DFT results

interstitial Ge atom in organosilicate glass (SiCOH) with one methyl per three Si atoms, in the 0 charge state, mean over the most stable site of each cell / r2SCAN meta-GGA (remark: not checked against measurements; the glass is a bond-switching model) / solution energy referenced to bulk Ge 2.07 eV / solution energy with a gas-phase Ge atom as reference -1.80 eV
reaction Al(Me-amd)I2* → Al(Me-amd)I* + I* on Al/Cu-terminated θ-CuAl2(101), Me-amd: N,N'-dimethylacetamidinate / harmonic transition-state theory on rev-vdW-DF2 (remark: this method missed its lab check on barriers; the saddle has no imaginary mode on a rigid slab) / base-10 logarithm of the forward reaction rate constant in s⁻¹ at 200 °C 12.0 / base-10 logarithm of the forward reaction rate constant in s⁻¹ at 300 °C 12.1 / base-10 logarithm of the forward reaction rate constant in s⁻¹ at 400 °C 12.2 / log10 of the reverse reaction rate per site in s⁻¹ at unit coverages and 300 °C 10.4 / log10 of the reactive uptake coefficient per gas-surface collision at T = 300 °C 0.0
amorphous Ga-Zn oxide (Ga:Zn = 1:1), O atom (neighbours Ga at 1.84 Å (which has 4 O), Zn at 1.87 Å (3 O), Zn at 1.91 Å (4 O); 3.13 Å from the defect) at an O vacancy holding one H (charge +1; as H on metal; the missing O was bonded to 1 Ga and 2 Zn; nearest metals Ga at 1.7 Å, Zn at 2.0 Å, Zn at 2.2 Å, Zn at 2.9 Å and Zn at 3.8 Å) / HSE06 on r²SCAN geometries (remark: such values missed their lab check; a learned potential made the glass) / ¹⁷O quadrupolar coupling constant C_Q 5.38 MHz / η_Q 0.77
the reaction chd* → cyclo[CH2CHCHCHCHCH]* + H* on Rh(111) precovered with 1.9 (Cp) per nm², 1.57 nm² cell, chd: 1,3-cyclohexadiene / harmonic transition-state theory on optB88-vdW//rev-vdW-DF2 (remark: the same calculation in rev-vdW-DF2 missed its lab check on clean surfaces' barriers; any barrier to entering the layer is left out; may be too fast, as any rise to the separated fragments isn't counted) / log10 of the reactive sticking coefficient at 300 °C, neglecting site blocking by the layer 0.0
zinc-blende BP in F-43m, interstitial Ta, charge +1, no free-carrier scattering, 1e20 defects/cm³ / PBEsol (partly with r²SCAN force constants) + T-matrix and Boltzmann transport (remark: the same calculation in r2SCAN missed its lab check on dopants that give free carriers; from a small supercell, whose images affect the defect strongly) / average rate of phonon scattering by defects at 1.5 THz 2.8 ns⁻¹ / average rate of phonon scattering by defects at 2 THz 12 ns⁻¹ / average rate of phonon scattering by defects at 3 THz 290 ns⁻¹ / average rate of phonon scattering by defects at 4 THz 450 ns⁻¹ / average rate of phonon scattering by defects at 6 THz 230 ns⁻¹ / average rate of phonon scattering by defects at 8 THz 240 ns⁻¹
YF3(010) slab with one more YF3 unit, reaction Y* + 3 F* + Hhfac(g) → YF2(hfac)(g) + HF(g) at the added Y atom (originally bonded to 6 F), lateral cell area of 1.66 nm² / HSE06-D3(BJ)//r²SCAN+rVV10 (remark: r2SCAN+rVV10 missed its lab check on which materials etch) / ΔE_overall per atom removed 2.50 eV
initially clean α-Al2O3(0001) slab in which 5.1 oxygen atoms per nm² have each been exchanged for 2 Br, lateral cell area of 1.37 nm² / rev-vdW-DF2//r²SCAN+rVV10 (remark: a rebuilt layer, which a real surface needn't reach) / vacuum potential energy step change from the unmodified surface, relative to the deep-slab potential 3.51 eV
antipolar orthorhombic Pbca HfO2 with 1.56% uncompensated O vacancies on the O sites, constrained to polar-phase (001) (ε_biaxial = 0%), own most stable orientation, Hf32O63 per cell / r²SCAN+rVV10 / mean Hf charge state from Bader partitioning, positive for electron loss 2.69 e / mean O charge state from Bader partitioning, positive for electron loss -1.37 e
monoclinic HfO2 in P21/c, C on O's site next to Si on Hf's site, on the O site with 4 Hf neighbours at a mean 2.20 Å, net spin 0 μB at charge 0 and 1 μB at charge -1 / HSE06 hybrid DFT (remark: it has rearranged away from the named sites; one charge is never the lowest (negative U)) / (0/−1) defect level above the top of the valence band 3.36 eV / (0/−1) defect level below the bottom of the conduction band 2.36 eV
c-In2O3, magnesium replacing indium, 6-fold O-coordinated In site, mean distance 2.19 Å, total magnetic moment 1 μB for q = 0 and 0 μB for q = -1, metastable configuration for q = -1 / r²SCAN + one-dimensional multiphonon theory with HSE06 coupling (remark: the same atoms are lower as another defect; the host also self-traps holes; from an extrapolated curve; near or past the s-wave limit, so it only shows fast capture; such values missed their lab check badly, and real capture can be far faster) / direct multiphonon hole capture cross-section at 300 K, charge state -1 6.8e-14 cm²
reaction Ir(cod)(Cp)* → Ir(cod)* + (Cp)* on Ir(211) precovered with 7.7 O per nm², 1.82 nm² cell, cod: 1,5-cyclooctadiene / harmonic transition-state theory on RPBE//rev-vdW-DF2 (remark: any barrier to entering the layer is left out; DFT didn't follow the whole path; may be too fast, as any rise to the separated fragments isn't counted) / log10 of the reactive sticking coefficient at 300 °C, neglecting site blocking by the layer -15.2
interstitial H in amorphous In-Sn oxide (In:Sn = 5:1), 155-atom sample no. 5 / HSE06 + transition-state theory with r²SCAN prefactors (remark: a learned potential made the glass; the activation energy is too high, to judge by measurements on In-Ga-Zn oxides) / base-10 logarithm of the defect diffusivity in cm²/s at 100 °C in the +1 charge state -18.6 / base-10 logarithm of the defect diffusivity in cm²/s at 200 °C in the +1 charge state -15.1 / base-10 logarithm of the defect diffusivity in cm²/s at 300 °C in the +1 charge state -12.8 / base-10 logarithm of the defect diffusivity in cm²/s at 400 °C in the +1 charge state -11.3
C diffusion along the bcc W Σ5[001](310) STGB / DFT (PBEsol) (remark: the same calculation in r2SCAN missed its lab check) / energy change on segregation from the lowest-energy site in bulk W (negative if energetically favourable) -2.89 eV
the aqueous equilibrium [Au(H2O)4]³⁺ + C10H12N2O8⁴⁻ ⇌ [Au(C10H13N2O8)(OH)]⁻ + 3 H2O, ligand, in any protonation state: ethylenediaminetetraacetate / PBE0-D3(BJ)/SMD//B3LYP-D4 with 12 explicit outer waters (remark: the same calculation in ωB97M-V/SMD missed its lab check; the method's mean absolute error on like measurements is 3.3 log units) / log K for binding at 25 °C 41.6
cation-codoped polar orthorhombic HfO2 containing Y (6.25% of cation sites) and V (6.25% of cation sites), fully relaxed, one Hf28Y2V2O64 special quasirandom structure (SQS), single-domain, x_1 along the long axis and x_3 along P, with P referenced to fluorite / DFT-LDA (remark: not checked against measurements) / C11 296 GPa / C22 365 GPa / C33 346 GPa / C23 104 GPa / C13 65 GPa / C12 107 GPa
W(001)/orthorhombic Hf0.5Zr0.5O2/W(001) stack with 6.0 extra O atoms per nm², Hf atom (bonded to 6 O at 2.02 to 2.71 Å and 1 N at 2.14 Å; bonded to the added N; 3.0 Å into the orthorhombic Hf0.5Zr0.5O2 from the electrode's outer plane that the polarization points away from) at N on O's site (1.3 Å outside the electrode's outer plane that the polarization points away from) in a stack / r²SCAN ΔSCF (remark: atoms' shifts narrowly missed their lab check; one small model of the interface; the stack has a lower, rebuilt form; the frozen core made Hf's shifts 21% too large in test molecules) / defect-induced shift in the Hf 4f binding energy of the same atom -0.36 eV